[HSE06] rock-salt MgO, nitrogen replacing oxygen paired with titanium replacing magnesium, charge -1, spin 1, about C2 symmetry, nucleus: Ti with 1 N at 2.08 Å and 5 O at 2.19 to 2.20 Å, part of the defect and with the most spin: Voronoi atomic spin population ρ = 1.656 electrons, spin-up minus spin-down s occupation in the atom's PAW sphere = 0.010 electrons, PAW-sphere p spin population of the atom = 0.011 electrons, integrated d spin density inside the atomic PAW sphere = 1.560 electrons